{"compound": "tetragonal ThCrSi", "space_group": "No. 129", "method": "PBE", "magnetic moment [μB/atom]": 0.00}
{"compound": "orthorhombic LiMnGeF7", "space_group": "No. 34", "method": "r²SCAN+rVV10", "average volume per atom [A^3/atom]": 11.4}
{"compound": "KMg4Sb3", "space_group": "R-3m", "method": "r2SCAN", "magnetic moment [μB/atom]": 0.00}
{"compound": "layered LiVO2", "method": "r²SCAN+U", "largest atom-resolved magnetic moment [μB]": 1.48, "saturation magnetisation μ_0M_s [T]": 0.00, "energetic preference for ferromagnetism over the lowest-lying alternative ordering [meV per magnetic atom]": -57}
{"compound": "orthorhombic MnCrO4", "space_group": "No. 63", "method": "r²SCAN+U", "calculated minimum direct band gap [eV]": 0.65}
{"compound": "hexagonal ZrTi2Fe3", "space_group": "No. 194", "method": "r2SCAN", "magnetic moment [μB/atom]": 0.67}
{"compound": "tetragonal YSbTe", "space_group": "No. 129", "method": "r2SCAN", "magnetic moment [μB/atom]": 0.00}
{"compound": "rhombohedral Sr2Zn2SnN4", "space_group": "No. 166", "method": "r²SCAN+rVV10", "calculated minimum direct band gap [eV]": 0.94}